Computed values

monoclinic ScIn4AlN6 in No. 6 / DFT-PBEsol / mixing energy relative to Sc5AlN6 and In5AlN6 in the P2/m structure: 24.50 meV/atom
monoclinic In2SiGeO7 in No. 8 / DFT-PBEsol (remark: doubtful) / direction-averaged hole mass mh (harmonic mean): 2.333 m₀